First-principles data

With B2GP-PLYP-D3(BJ)//ωB97X-D3(BJ), we obtain for Cl-atom loss on electron ionization of gaseous TiCl$_{3}$(OSiH$_{3}$) (products: TiCl$_{2}$(OSiH$_{3}$)⁺ + Cl + 2 e⁻) (remark: not checked against measurements) an E$_{th}$ (thermochemical, 0 K) of 12.22 eV.

With B2GP-PLYP-D3(BJ)//ωB97X-D3(BJ), we obtain for the gas-phase ion-pair formation e⁻ + Ti(C5Me5)(OMe)2 → Ti(C5Me5)(OMe)⁺ + OCH3⁻ + e⁻ (remark: not checked against measurements) an E$_{th}$ (thermochemical, 0 K) of 8.51 eV.